Computed values

Formula	System	Method	Remark	⁶⁷Zn NMR quadrupolar coupling parameter C_Q [MHz]
underdense amorphous InGaZnO4 of density 4.75 g/cm³	Zn atom (bonded to 4 O at 1.93 to 2.00 Å), pristine, quenched model 1	LAK on r2SCAN geometries	such values missed their lab check; a learned potential made the glass	35.5